DFT results

Mg5InBi4 in C2/m by r²SCAN+rVV10 => electronic density of states N(EF) with SO coupling 0.14 per eV per atom
Sc4CBi2 in I4/mmm by r2SCAN meta-GGA => electronic density of states N(EF) with SO coupling 0.71 per eV per atom
NiSbO4 in I41md by r²SCAN+U => electronic density of states N(EF) with SO coupling 0.03 per eV per atom
Sc4SbPSe2 in P2/m by r2SCAN meta-GGA => electronic density of states N(EF) with SO coupling 0.46 per eV per atom
LaAu8Bi3 in R3m by r2SCAN meta-GGA => electronic density of states N(EF) with SO coupling 0.30 per eV per atom
Ac2CuMnO6 in C2/m by r²SCAN+U => electronic density of states N(EF) with SO coupling 0.11 per eV per atom
Mg3Rh3Sb in R-3m by r2SCAN meta-GGA => electronic density of states N(EF) with SO coupling 0.45 per eV per atom
Cu2AuGa in I-4m2 by r2SCAN meta-GGA => electronic density of states N(EF) with SO coupling 0.31 per eV per atom
K3PaPu2Te6 in C2/m by r²SCAN+rVV10 => electronic density of states N(EF) with SO coupling 0.73 per eV per atom
Ni12PtGa3 in P4/mmm by r2SCAN meta-GGA => electronic density of states N(EF) with SO coupling 0.84 per eV per atom
Ni3Au2Al2 in R-3m by r2SCAN meta-GGA => electronic density of states N(EF) with SO coupling 0.50 per eV per atom
YPt3B in P21/m by r2SCAN meta-GGA => electronic density of states N(EF) with SO coupling 0.22 per eV per atom, cohesive energy with SOC 6.03 eV atom⁻¹